Compound & Symmetry & System & Method & Remark & Valence band maximum below the vacuum level [eV] & experiment \\
\hline
Ca$_{6}$S$_{5}$ & C2/m, monoclinic & (010) slab, 17.9 Å film & WC & - & 3.0 & - \\
Mg$_{2}$HgZnTe$_{4}$ & P3m1, trigonal & (11$\bar{2}$0) slab, 4.5 Å film & PBEsol & - & 5.7 & - \\
stishovite (silica) & P4$_{2}$/mnm, tetragonal & (100) slab, 6.3 Å film & revTPSS & - & 8.8 & SiO2 (amorphous): ionisation energy = 9.4 eV \\
YF3 & P-3c1 & (0001) surface, 3.5 Å film & r2SCAN+SOC & - & 9.0 & - \\
PbCO2Cl & C2/m & (110) surface, 12.4 Å film & HSE06 & - & 7.5 & - \\
Hf$_{3}$Zr$_{2}$S$_{9}$Te & Cm, monoclinic & 2D sheet, 2 layers & rev-vdW-DF2 & doubtful & 5.5 & - \\
perovskite strontium hafnium sulfide & Pnma, orthorhombic & (100) slab, 3.5 Å film & PBEsol & - & 5.2 & - \\
ThNI & P4/nmm & sheet, 1 layer & MS2 & - & 6.1 & - \\
ordered CdS$_{0.5}$Se$_{0.5}$ & I4$_{1}$/amd, tetragonal & (110) slab, 7.8 Å film & r2SCAN & - & 5.3 & - \\
aluminum phosphide (AlP) & P4$_{2}$/mnm, tetragonal & (001) slab, 7.8 Å film & PBEsol & - & 5.8 & - \\
RbNbCl$_{6}$ & R$\bar{3}$, rhombohedral & (11$\bar{2}$0) slab, 9.4 Å film & LDA & - & 7.4 & - \\
ScAsS & P4/nmm, tetragonal & (100) slab, 7.3 Å film & HSE06 & - & 5.3 & - \\